Simulation summary

r²SCAN predicts that Sr6Ag5In in Immm has an unscreened Drude plasma frequency ħω_p of 3.92 eV, a lowest of the three principal unscreened plasma energies of 3.42 eV, a lowest bulk plasmon energy of 6.99 eV, a −ε′/ε″ (633 nm) of 0.28, an absorptance averaged over the solar spectrum in the opaque limit of 37 % and a visible light transmittance of a 10 nm film of 47 %.
r²SCAN predicts that RhInGa2 in Cmcm has an unscreened Drude plasma frequency ħω_p of 4.65 eV, a lowest of the three principal unscreened plasma energies of 3.66 eV, a lowest bulk plasmon energy of 14.51 eV, an absorptance averaged over the solar spectrum in the opaque limit of 42 %, a visible light transmittance of a 10 nm film of 21 % and a spectral width of the indefinite-permittivity range of 0.00 eV.